Computed values

SiHCl2 adsorbed on Si-terminated C54-TiSi2(111) precovered with 3.7 N(CH3)2 per nm², 1.36 nm² cell by RPBE//rev-vdW-DF2 (remark: the same calculation in rev-vdW-DF2 missed its lab check on clean surfaces; the layer rearranges into a higher form than its reference, and a lower one may exist) → formation energy (against HCl(g), SiH4(g) and H2(g)) -0.62 eV, change in adsorption energy from the clean surface (positive if weaker) 0.76 eV
O-site N dopant in low-density a-InGaZnO<sub>4</sub> (5.53 g/cc), O site with d(O–Ga) = 1.88 Å and d(O–Zn) = 1.96, 2.03, 2.12 Å in the defect-free cell, ε<sub>F</sub> at CBM, μ = ½E(N<sub>2</sub>) and ½E(O<sub>2</sub>) by r2SCAN meta-GGA (remark: a learned potential made the glass; not checked against measurements, and a related check on crystals missed; a single hole may be bound too weakly; one site in one model; includes a lasting rearrangement of the glass) → formation energy (charge 0) 4.45 eV
WO(C<sub>2</sub>H<sub>4</sub>)Cl<sub>3</sub> on the (110) surface of tungsten by RPBE//rev-vdW-DF2 (remark: the same calculation in rev-vdW-DF2 missed its lab check; a bond is so stretched that an adsorbate may be little more than its pieces; some starts fell apart, so it may be short-lived) → formation energy (against W(s), CH4(g), HCl(g), H2O(g) and H2(g)) -1.09 eV
CCHCC on the (10-15) surface of ruthenium by RPBE//rev-vdW-DF2 (remark: the same calculation in rev-vdW-DF2 missed its lab check) → formation energy (against CH4(g) and H2(g)) 5.62 eV
SiH<sub>2</sub>CH<sub>3</sub> on the (110) surface of molybdenum by optB88-vdW//rev-vdW-DF2 (remark: the same calculation in rev-vdW-DF2 missed its lab check) → formation energy (against CH4(g), SiH4(g) and H2(g)) -1.84 eV
H adatom on Ir(211) precovered with 5.5 H atoms per nm², simulation cell of 1.82 nm² in the surface plane by rev-vdW-DF2 (remark: this method missed its lab check on clean surfaces) → formation energy (against H2(g)) -0.44 eV
adsorbed Rh(C<sub>2</sub>H<sub>4</sub>) on the Si-terminated (011) surface of MnP-type RhSi (axis convention b < a < c) by optB88-vdW//rev-vdW-DF2 (remark: the same calculation in rev-vdW-DF2 missed its lab check) → formation energy (against Rh(s), CH4(g) and H2(g)) 1.42 eV
P* on Co/Si-terminated CoSi<sub>2</sub>(110) by rev-vdW-DF2 (remark: this method missed its lab check) → formation energy (against PH3(g) and H2(g)) -1.08 eV
BC adsorbed on the Al/Rh termination of RhAl(110) by optB88-vdW//rev-vdW-DF2 (remark: the same calculation in rev-vdW-DF2 missed its lab check) → formation energy (against BH3(g), CH4(g) and H2(g)) 1.64 eV
SiN(C(CH3)(NCH3))(CH3) adsorbed on Ru/Si-terminated CsCl-type RuSi(110) by rev-vdW-DF2 (remark: this method missed its lab check) → formation energy (against CH4(g), NH3(g), SiH4(g) and H2(g)) 2.95 eV
Al(CH<sub>2</sub>CHCH<sub>2</sub>)Cl adsorbed on the Al/Ni termination of NiAl(110) by rev-vdW-DF2 (remark: this method missed its lab check) → formation energy (against Al(s), CH4(g), HCl(g) and H2(g)) 0.72 eV
interstitial N<sub>2</sub> in a-InGaZnO with In:Ga:Zn = 1:1:4, void-edge site that at charge 0 holds an end-on N<sub>2</sub> molecule, distal N not bonded to a metal, proximal N 2.30 Å from Zn, Fermi energy at the conduction band bottom, N<sub>2</sub> gas as reference by HSE06 hybrid DFT (remark: a learned potential made the glass; not checked against measurements; without dispersion; one site in one model) → formation energy (charge 0) 0.99 eV
near-interfacial O_i defect in an a-HfO<sub>2</sub>/a-InGaZn<sub>4</sub>O<sub>7</sub> stack, 2.8 Å into the amorphous InGaZn4O7 from interface 1, bonded to 1 In + 1 O + 1 Zn at charge +1, bonded to 1 Ga + 3 Zn at charge -2, Fermi level at the VBM of amorphous InGaZn4O7, against O2 molecules by HSE06 hybrid DFT (remark: one site in one model; its depth differs with its charge; not checked against measurements) → formation energy (charge -2) 4.79 eV
V_OH defect (one H inside an O vacancy) in a-In-Ga-Zn-O with In:Ga:Zn = 5:1:6, averaged over sites, Fermi level at E<sub>C</sub>, chemical potentials from ½O<sub>2</sub> and ½H<sub>2</sub> by DD-PBE0 (remark: a learned potential made the glass; not checked against measurements; some of its traps are shallow in r2SCAN, and may ionise in a larger cell) → formation energy (charge -1) 4.35 eV
CHC adsorbed on Ni/Si-terminated NiSi(111) precovered with 10.4 Si per nm², 1.16 nm² cell by optB88-vdW//rev-vdW-DF2 (remark: the same calculation in rev-vdW-DF2 missed its lab check on clean surfaces) → formation energy (against CH4(g) and H2(g)) 2.79 eV, change in adsorption energy from the clean surface (positive if weaker) -0.23 eV
CH<sub>3</sub>CH<sub>2</sub>CH<sub>2</sub>/MoSi<sub>2</sub>(10-11) (hexagonal phase, Si termination) by optB88-vdW//rev-vdW-DF2 (remark: the same calculation in rev-vdW-DF2 missed its lab check) → formation energy (against CH4(g) and H2(g)) 1.13 eV